Simulation summary

formula  system  theory  remark  result
α-cristobalite SiO2(101) with 4.9 single silanols per nm²  Si atom (bonded to 2 Cl, and to O of the surface) of intact adsorbed SiCl2, coverage 0.61 per nm²  r2SCAN ΔSCF on r2SCAN+rVV10 geometries  its lab check passed, but had no case like this; at best metastable, as a reacted form is lower  core-level Si 2p3/2 binding energy (from the vacuum level of the adsorbate-free surface, calibrated to one measured line) 107.82 eV; core-level Si 2p3/2 binding-energy shift (relative to the substrate's own line) -0.83 eV; initial-state part of the Si 2p3/2 shift (relative to the substrate's own line) -0.59 eV; final-state (screening) part of the Si 2p3/2 shift (relative to the substrate's own line) -0.24 eV
Si(111):H with a single H on every topmost Si atom  surface Si atom (bonded to H and 2 Si, and to O of the adsorbate; 0.3 Å above the adsorbate-free surface's top heavy atom) beside reacted MoO2Cl2 (split into Cl2MoO (on H and Si) and O (on Si)), adsorbed at an areal density of 0.87/nm²  HSE06 ΔSCF on r2SCAN+rVV10 geometries  its lab check passed, but had no case like this; other products may be lower  core-level Si 2p3/2 binding energy (from the vacuum level of the adsorbate-free surface, calibrated to one measured line) 105.00 eV; core-level Si 2p3/2 binding-energy shift (relative to the substrate's own line) 0.94 eV
clean CoSi2(111) surface with Si–Co–Si trilayer termination  surface Si atom (bonded to 3 Co and 3 Si, and to Cl and Ta of the adsorbate; level with the adsorbate-free surface's top heavy atom; one of 2 alike) beside intact adsorbed TaCl5, adsorbed at an areal density of 0.91/nm²  RPBE ΔSCF on r2SCAN+rVV10 geometries  its lab check passed, but had no case like this; at best metastable, as a reacted form is lower  core-level Si 2p3/2 binding energy (from the Fermi level, calibrated to one measured line) 99.68 eV; core-level Si 2p3/2 binding-energy shift (relative to the substrate's own line) 0.19 eV
pristine (010) facet of Pnma NiSi (smallest lattice constant b)  surface Si atom (bonded to 4 Ni and Si, and to Si of the adsorbate; 0.1 Å above the adsorbate-free surface's top heavy atom; one of 2 alike) beside reacted SiH3 (split into SiH2 (on Ni and Si) and H (on Si)), adsorbed at an areal density of 0.89/nm²  RPBE ΔSCF on r2SCAN+rVV10 geometries  its lab check passed, but had no case like this; the thin slab distorts; the surface is metastable, as it has a lower form; other products may be lower  core-level Si 2p3/2 binding energy (from the Fermi level, calibrated to one measured line) 99.10 eV; core-level Si 2p3/2 binding-energy shift (relative to the substrate's own line) -0.57 eV